crystal  symmetry  method  remark  mixing energy relative to La<sub>2</sub>PbSnO<sub>6</sub> and Bi<sub>2</sub>PbSnO<sub>6</sub> in the R3 structure [meV/atom]
LaBiPbSnO<sub>6</sub>  R3  DFT (r2SCAN)  doubtful: the cell and its end members may not have kept one structure  0.373